We ran DFT-LDA on a sheet of ordered Ta₀.₅Nb₀.₅MoSe₄ and found that its work function is 5.7 eV. When ordered In₀.₅Ga₀.₅FeO₃ in P3̄m1 (-1.5% isotropic strain within the (101̄0) plane) is calculated with DFT (PBE), the volume per atom is 11 Å³ per atom. When ordered Zn₀.₅Hg₀.₅S₀.₇₅Se₀.₂₅ in Pmm2 (+0.8% uniaxial strain parallel to [100]) is calculated with SevenNet-l3i5+D3(BJ) (machine-learned potential), the volume per atom is 23 Å³ per atom. When CeRu2Si2 in I4/mmm (-0.5% biaxial strain in the (001) plane) is calculated with SevenNet-0 (machine-learned potential), the energy relative to the unstrained structure is 0.671 meV per atom and the mean in-plane normal stress in the tension-positive convention is -1.264 GPa. When a sheet of MoSSe is calculated with DFT (r2SCAN), the theoretical smallest direct gap is 1.792 eV. When Al4P3As in Amm2 (+2.4% uniaxial strain along [010]) is calculated with DFT (r2SCAN) (remark: doubtful), the conduction-band effective mass is 0.33 m_0. When a sheet of As2Se3 (+0.8% biaxial strain in its plane) is calculated with DFT (PBEsol), the E_vac − E_CBM is 3.8 eV. When CoAgCu4 in Cm is calculated with DFT (PBE), the total magnetic moment per atom is 0.2 μ_B/atom. When Ru₃Pt₂CoFe₂ in Pmm2 is calculated with PET-OMat-S (machine-learned potential) (remark: without LO-TO splitting), the top zone-centre optical mode is 220 cm-1. When VO2 in P42/mnm (on the lattice of SnO2) is calculated with WC, the total magnetic moment per atom is 0.3 μ_B/atom. When FePt2Ni in Pmmm is calculated with DFT (r2SCAN), the total magnetic moment per atom is 1.2 μ_B/atom. When Ta₃Hf₂V₃C₈ in Pm (+1% isotropic strain within the (100) plane) is calculated with DFT (PBE), the largest C–ligand distance in the first coordination shell is 2.372 Å and the strain component in the direction normal to (100) is -0.497 %.